Calculated properties

Q: What does PBEsol on HSE06 bands + spin-orbit coupling give for wurtzite zinc oxide [P6₃mc, no. 186]?
A: The electron mobility at 300 K (mean over directions) is 314.1 cm²/(V s), the electron mobility at 300 K (in the basal plane) is 339.2 cm²/(V s) and the electron mobility at 300 K (along c) is 264.0 cm²/(V s).
As measured, it has an electron mobility of 200 cm²/(V s) (zincite, lattice mobility), an electron mobility of 150 cm²/(V s) (hexagonal, single crystal, 9.3e+16 carriers per cm³, in the basal plane, Hall mobility, hydrothermal, n-type) and an electron mobility of 170 cm²/(V s) (wurtzite, single crystal, along c, 300 K, Hall mobility).

Q: What does PET-OMAD-S (machine-learned potential) give for chalcopyrite silver aluminum selenide?
A: The bulk modulus is 59 GPa.

Q: What does PBE give for CuIr [P4/mmm, no. 123]?
A: The volume is 13 Å³ per atom.

Q: What does PET-OMAD-S (machine-learned potential) give for L12 Ni₃Sn?
A: The longitudinal speed of sound in a polycrystal is 5.382 km/s, the transverse speed of sound in a polycrystal is 2.914 km/s and the elastic Debye temperature is 418.0 K.